Computed values

r2SCAN+rVV10 run on Ba3Ti2O7 (Ruddlesden-Popper), (001) film at 0% biaxial strain, space group Fmm2, the ideal Ruddlesden-Popper cell's axes a ≤ b (remark: not checked against measurements) finished: cell parameter a = 4.010 Å, unit-cell edge length b = 4.010 Å, c lattice parameter = 21.197 Å, V per formula unit = 170.44 Å3, average bond angle at the anions bridging octahedra = 175.1 °
r2SCAN meta-GGA run on amorphous Ga2O3, O atom (neighbours Ga at 1.85 Å (which has 4 O), Ga at 1.89 Å (5 O), Ga at 1.91 Å (3 O); 3.06 Å from the defect) at an O vacancy (charge +1; the missing O was bonded to 3 Ga; nearest metals Ga at 1.8 Å, Ga at 2.1 Å, Ga at 3.0 Å, Ga at 3.2 Å and Ga at 3.3 Å) (remark: a learned potential made the glass; this form is never the stable one in HSE06) finished: atomic s spin population ρs in the PAW sphere = 0.007 electrons, l = 1 projected spin population in the atom's PAW augmentation sphere = 0.068 electrons
RPBE//rev-vdW-DF2 run on C2H5* → C2H4* + H* on Ni/Si-terminated NiSi(111) (remark: not checked against measurements) finished: reaction energy with each species adsorbed separately = -0.04 eV
RPBE//r2SCAN+rVV10 run on (0001) LaF3, reaction LaBr2* + F* → La vacancy + LaFBr2(g) at a top La atom (originally bonded to 9 F), 1.33 nm² cell (remark: not checked against measurements) finished: energy required for desorption of the etch product = 2.99 eV